1. magnesium ruthenium gallium boride Mg3Ru3Ga2B in #157, Hg(Ga) defect, 1 in every 6 substituted: PET-MAD-S 1.6 (machine-learned potential) energy of substitution 1.05 eV